Calculated properties

Formula	Case	Theory	Remark	Result
amorphous HfO2 with 6.7 OH per nm²	trichloro(cyclopentadienyl)hafnium adsorbed on a full inhibitor layer of aniline (bound by aniline + OH* → C6H6N* + H2O; 4.2 per nm²), less one molecule per cell,, 1.19 nm² cell	r2SCAN+rVV10	one patch of a glass that a learned potential made	shortest distance from the molecule's Cl to the surface's H 2.50 Å; z-position of the precursor Hf relative to the top heavy atom of the undisturbed layer 0.1 Å; Bader net charge of the adsorbate 0.01 e
Cu2O(100) slab with 5.6 bridge-bonded OH per nm² (native Cu oxide model)	HfCl4 adsorbed on a full inhibitor layer of acetylacetone (enol) (bound by Hacac + OH* → C5H7O2* + H2O; 2.8 per nm²), less one molecule per cell,, 1.43 nm² cell	r2SCAN+rVV10	-	shortest distance from the molecule's Cl to the surface's H 2.27 Å; shortest distance from the molecule's Hf to the surface's O 2.23 Å; minimum interatomic distance between Hf of the adsorbed molecule and O of the inhibitor layer 2.10 Å; z-position of the precursor Hf relative to the top heavy atom of the undisturbed layer -0.9 Å; Bader net charge of the adsorbate -0.17 e